Compound, Space group, System, Functional, Remark, Band gap of the r2SCAN starting point for G0W0 [eV]
monoclinic SrS₃O₉, "C2, monoclinic", -, derived from DFT (r²SCAN), -, 2.87
orthorhombic Au₂BaSiS₄, "I222, orthorhombic", -, derived from DFT (r²SCAN), -, 1.35
ilmenite-type MnNiO₃, "R3̄, rhombohedral", start: r²SCAN, DFT (r²SCAN), -, 1.73
triclinic Al₃Sr₃N₅, "P1̄, triclinic", -, derived from DFT (r²SCAN), -, 2.74
monoclinic VCd₂Cs₃Se₆, "C2/c, monoclinic", start: r²SCAN, derived from DFT (r²SCAN), -, 1.04
monoclinic In₂MgCu₂S₅, "Cm, monoclinic", -, derived from DFT (r²SCAN), -, 0.43
orthorhombic FeS, "Cmc2₁, orthorhombic", start: r²SCAN, DFT (r²SCAN), -, 0.76
ReSi18N30H11, P1, -, derived from DFT (r²SCAN), -, 2.96
monoclinic PmS₂, "P2₁/c, monoclinic", -, derived from DFT (r²SCAN), 4f levels left out, 0.63
orthorhombic K₂AgO₄N, "Pca2₁, orthorhombic", start: r²SCAN, derived from DFT (r²SCAN), -, 1.00
Li5Cd4In2VS12, P-4, start: r²SCAN, derived from DFT (r²SCAN), -, 0.95
monoclinic Sc₈MgK₁₀GeS₂₀, "P2, monoclinic", -, derived from DFT (r²SCAN), -, 1.17